- rhombohedral CoNiCu₂ (R3m, No. 160): HISS calculated band gap 0.00 eV
- TiMo2Ga2 (P4/mbm), (100) surface, 13.3 Å film: DFT-HSE06 calculated band gap 0.00 eV
- tetragonal Zr₂PtSi₂ (P4/mbm, No. 127), (100) slab, 9.5-Å-thick slab: v2-sregTM calculated band gap 0.00 eV
- InAlBSb3 (Cm): WC calculated band gap 0.00 eV
- V3C2 (R-3c), (0001) surface, 4.6 Å film: DFT-HSE06 calculated band gap 0.00 eV
- orthorhombic Cu₂GeSSe₂ (Cmc2₁, No. 36), (100) slab, 17.3-Å-thick slab: r2SCAN+rVV10 calculated band gap 0.58 eV
- YMnC2 (P63/mmc), (11-20) surface, 6.7 Å film: HISS calculated band gap 0.00 eV
- GdCo₂B₂, (101) surface slab, roughly 10 Å in thickness, outermost Co sites occupied by Pt: BEEF-vdW calculated band gap 0.00 eV
- MgGeO₃ (magnesium metagermanate), (110) surface slab, roughly 8 Å in thickness, outermost O sites occupied by S: DFT-HSE06 calculated band gap 1.79 eV
- rhombohedral SrCaNI (R3̄m, No. 166), (112̄0) slab, 5.8-Å-thick slab: DFT-HSE06 calculated band gap 1.21 eV
- rhombohedral MnPt₂Sn₄ (R3̄m, No. 166), (101̄1) slab, 11.1-Å-thick slab: DFT-HSE06 calculated band gap 0.00 eV
- monoclinic Sr₂CaIn₂As₄ (C2/m, No. 12), (110) slab, 8.1-Å-thick slab: HISS calculated band gap 0.74 eV
- orthorhombic HgZn₂S₃ (Imm2, No. 44), (100) slab, 3.9-Å-thick slab: DFT-HSE06 calculated band gap 3.16 eV
- rhombohedral SrCa₂Zn₂Si₂ (R3̄m, No. 166), (112̄0) slab, 10.4-Å-thick slab: HSE12s calculated band gap 0.00 eV
- orthorhombic MoPt₃ (Pmmm, No. 47): HSEsol calculated band gap 0.00 eV
- orthorhombic Ti₅WGe₂Si₂ (Cmmm, No. 65): optB88-vdW calculated band gap 0.00 eV